{"formula": "Ga2Al3P2As3", "sg": "Cm", "case": "(010) surface, 5.9 Å film", "xc": "DFT (PBEsol)", "E_vac − E_CBM [eV]": 5.10}
{"formula": "Ag4Al3InTe8", "sg": "C2", "xc": "DFT (PBE)", "electron effective mass m* [m₀]": 0.09}
{"formula": "Sb3GaSe4Te2", "case": "2D form", "xc": "TPSS", "remark": "doubtful", "valence band maximum below the vacuum level [eV]": 5.12}
{"formula": "LaNi2Ge2(1 0 0)", "sg": "I4/mmm, No. 139", "case": "4.2 Å film", "xc": "DFT (r2SCAN)", "surface formation energy [J/m2]": 1.33}
{"formula": "LiInTe2", "sg": "P3m1", "case": "neutral Te vacancy (next to 1 In and 3 Li), 36-atom cell, from the pure elements", "xc": "PET-MAD-S 1.6+D3(BJ) (machine-learned potential)", "E_form [eV]": 1.23}
{"formula": "Au3In2Ga4", "sg": "P-3m1", "case": "Zn substituting for Ga (10-fold site), 25% Zn", "xc": "DFT (r2SCAN)", "near-Fermi-level density of states (DOS, window half-width ≈ 0.4 eV) [states/eV per atom]": 0.309}
{"formula": "AlCu", "sg": "R-3m", "xc": "DFT (PBEsol)", "near-Fermi-level density of states (DOS, window half-width ≈ 0.2 eV) [states/eV per atom]": 0.337}
{"formula": "Pb3SiC2", "sg": "P3m1, No. 156", "xc": "DFT-LDA", "theoretical E_gap [eV]": 0.00}
{"formula": "IrCoGeSi", "sg": "P21", "case": "(100) surface, 4.6 Å film", "xc": "DFT (PBEsol)", "valence band maximum below the vacuum level [eV]": 4.86}
{"formula": "NbVO5", "sg": "Pnma", "case": "Mo substituting for V, 1 in 4", "xc": "DFT (PBEsol)", "lattice parameter a [Å]": 12.00, "unit-cell edge length b [Å]": 5.576, "c [Å]": 7.017, "mean dopant–neighbour distance over the 4 closest atoms [Å]": 1.761, "relative change in volume per atom [%]": 1.834}
{"formula": "Cd3SSeTe(1 0 0)", "sg": "Imm2, No. 44", "case": "8.9 Å film", "xc": "hybrid DFT (HSE06)", "valence band maximum below the vacuum level [eV]": 5.96}
{"formula": "In2Sb2Se3Te3", "sg": "Cm", "xc": "PET-MAD-S 1.6+D3(BJ) (machine-learned potential)", "cell volume per atom [Å³/atom]": 28.8}